Simulation summary

crystal; space group; functional; remark; BaAg₃Sn–BaAg₃Pb mixing energy (I4mm endmembers as reference) [meV per atom]
Ag₆Ba₂PbSn; Amm2; r2SCAN; doubtful: the cell and its end members may not have kept one structure; -0.780